Simulation summary

When intermediate 2 of the aqueous MoO2(OH)-OMoO2OH + H3PO4 reaction (Mo-O bond breaking, cluster model of MoO3) (2 further explicit waters, etchant at 1 mol/L, a path on which the metal first binds the new group; at this point: with the bond whole and a new group other than water on the metal) is calculated with ωB97M-V/SMD//B3LYP-D4, the Mo-O Wiberg bond order (bond to the leaving group) is 0.37, the intrinsic atomic orbital charge on the central Mo is 1.90 e and the intrinsic atomic orbital charge on the leaving O is -0.80 e.